We ran r²SCAN on HSE06 geometries on a C-for-O substitution in sapphire (Al$_2$O$_3$) (charge +3, spin 1/2, about C1 symmetry, nucleus: Al with 5 O at 1.85 to 1.97 Å and 1 C at 2.18 Å, 2.18 Å from the atom with the most spin) and found that its ²⁷Al quadrupolar coupling constant is 4.97 MHz and its net spin within the atom's Voronoi cell is 0.027 electrons.